compound, symmetry, system, functional, density of states within about 0.2 eV of the Fermi energy [states/eV per atom], spin polarization ratio near the Fermi energy [%], maximum local spin moment [Bohr magnetons], E_strain [meV/atom], stress along the uniaxial loading direction (positive for tension) [GPa]
FeRhCoSi, F-43m, +1% uniaxial strain along [001], HSE06, 0.125, 93.50, 3.553, 0.572, 1.651